Simulation summary

Compound  Symmetry  System  measured  Functional  Remark  Result
Cs2MgS3(0 0 1) slab  P-1  -  -  r2SCAN+rVV10  about 0.8 eV less on a face of like energy  semilocal ionisation energy 3.79 eV; semilocal electron affinity 1.14 eV
CsScSe2(10-14) slab  R-3m  -  -  r2SCAN+rVV10  -  semilocal ionisation energy 4.23 eV; semilocal electron affinity 2.61 eV
RbTaNb2O8  Cmcm  (010) surface  -  r2SCAN+rVV10  -  semilocal ionisation energy 5.35 eV; semilocal electron affinity 2.17 eV
BiVWO7(0 0 1) slab  P-1  -  -  r2SCAN+rVV10  -  semilocal ionisation energy 9.40 eV; semilocal electron affinity 7.13 eV
ScAlTeO6(1 1 0) slab  P42nm  -  -  r2SCAN+rVV10  -  semilocal ionisation energy 8.11 eV; semilocal electron affinity 4.94 eV
Mg3NiO4(1 0 0) slab  Pm-3m  atoms: as cut, against: Si  -  r2SCAN+U+rVV10  from the mean of two faces 0.8 eV apart  semilocal ionisation energy 4.94 eV; semilocal electron affinity 1.02 eV; barrier for electrons from silicon without a hybrid 3.55 eV; barrier for holes from silicon without a hybrid -0.37 eV; limiting barrier from silicon without a hybrid -0.37 eV
WO2(SO4)  P21/c  (100) surface  -  r2SCAN+rVV10  -  semilocal ionisation energy 9.47 eV; semilocal electron affinity 7.18 eV
NbOF3(1 0 0) slab  Cmcm  -  -  r2SCAN+rVV10  -  semilocal ionisation energy 9.97 eV; semilocal electron affinity 6.92 eV
Li2SrS2(0001) slab  P-3m1  -  -  r2SCAN+rVV10  -  semilocal ionisation energy 4.74 eV; semilocal electron affinity 1.11 eV
TlI-type AgCl(0 1 0) slab  Cmcm  -  AgCl (Fm-3m): ionisation energy 6 eV (photoemission threshold), electron affinity 3 eV  r2SCAN+rVV10  about 0.5 eV less on a face of like energy; the crystal distorts in a learned potential  semilocal ionisation energy 6.33 eV; semilocal electron affinity 5.34 eV
perovskite YScO3(1 1 2) slab  -  against: SiC  -  DFT (r2SCAN)  -  semilocal ionisation energy 6.74 eV; semilocal electron affinity 1.64 eV
KLuO2(10-14) slab  R-3m  -  -  r2SCAN+rVV10  -  semilocal ionisation energy 4.07 eV; semilocal electron affinity -0.11 eV
LuYO2(O2)  P21/m  (1 1 -1) surface plane  -  r2SCAN+rVV10  -  semilocal ionisation energy 5.86 eV; semilocal electron affinity 1.55 eV
ZrTiFeNiSb2(1 0 2) slab  I212121  -  -  r2SCAN+rVV10  -  semilocal ionisation energy 4.32 eV; semilocal electron affinity 3.64 eV
Na4O(SO4)  P21  (001) surface  -  r2SCAN+rVV10  -  semilocal ionisation energy 3.49 eV; semilocal electron affinity 0.68 eV
MgCdTe2(0 0 1) slab  P-4m2  -  -  r2SCAN+rVV10  -  semilocal ionisation energy 5.75 eV; semilocal electron affinity 4.15 eV
LiMgCoO3  C2/m  (131) surface  -  r2SCAN+rVV10  -  semilocal ionisation energy 4.63 eV; semilocal electron affinity 2.66 eV
NiSnF8(1 0 0) slab  C2/m  -  -  r2SCAN+rVV10  -  semilocal ionisation energy 10.11 eV; semilocal electron affinity 9.46 eV
Zn3SeO6(11-20) slab  R-3  -  -  r2SCAN+rVV10  about 0.9 eV more on a face of like energy  semilocal ionisation energy 6.52 eV; semilocal electron affinity 4.82 eV
CrNb4V2SiO20(0 0 1) slab  P-4  -  -  DFT (r2SCAN)  -  semilocal ionisation energy 9.07 eV; semilocal electron affinity 6.87 eV
H-type La2Si2O7(0 0 1) slab  -  against: SiC  -  DFT (r2SCAN)  from the mean of two faces 0.5 eV apart; about 0.9 eV more on a face of like energy  semilocal ionisation energy 6.44 eV; semilocal electron affinity 1.07 eV
GeWO4  C2/m  (20-1) surface, against: TiO2  -  r2SCAN+rVV10  -  semilocal ionisation energy 4.36 eV; semilocal electron affinity 4.13 eV
W2Tc2O13  P-1  (001) surface  -  r2SCAN+rVV10  -  semilocal ionisation energy 9.03 eV; semilocal electron affinity 7.42 eV
NbO2(NO3)  P-1  (0 1 0) surface plane  -  r2SCAN+rVV10  -  semilocal ionisation energy 8.70 eV; semilocal electron affinity 5.85 eV